Simulation summary

With hybrid DFT (HSE06), we obtain for Sr₂YSbO₆ (P2₁/c) a magnetization M of 0.00 Bohr magnetons per atom.
Calculations on ScO2 (C2/m) with DFT (r2SCAN) yield a magnetization M of 0.00 Bohr magnetons per atom.